Formula  Symmetry  System  Theory  Remark  Result
PdRhSc2 (110) surface  P4/mmm, No. 123  11.3-Å-thick slab  GGA-PBEsol  -  theoretical energy gap 0.00 eV
SnSi5CGe5  Pmm2, No. 25  neutral V_Si center (site 1 of 5), relative to the pure elements, supercell of 48 atoms  HSE  doubtful: it includes the strain energy of another functional's geometry  defect formation enthalpy ΔHf 2.87 eV
BiInZr4  Cmmm, No. 65  -  r²SCAN  -  lattice parameter a 5.306 Å; lattice constant b 9.854 Å; lattice constant c 5.291 Å; ρ_calc 8.268 g/cm^3; mean NN distance 3.098 Å; mean separation ⟨d⟩ between zirconium and its 14 closest neighbors 3.323 Å
Co2BaF6  P-31m, No. 162  -  PET-OMat-S (machine-learned potential)  without LO-TO splitting  ω_max(Γ) 420 cm^-1